Crystal  Space group  System  Method  Remark  ¹⁷⁷Hf HFC principal value A_ii (lowest in magnitude) [MHz]  Intermediate-magnitude principal value of the ¹⁷⁷Hf hyperfine tensor [MHz]  Largest-magnitude principal value of the ¹⁷⁷Hf hyperfine tensor [MHz]
monoclinic HfO2  P21/c  Ti on Hf's site next to interstitial O, charge -1, spin 1/2, about C1 symmetry, nucleus: Hf with 8 O at 2.06 to 2.31 Å, 2.18 Å from the atom with the most spin  hybrid DFT (HSE06)  this charge is never the stable one; the isotropic part lacks core polarization  -19.4  -20.3  -22.0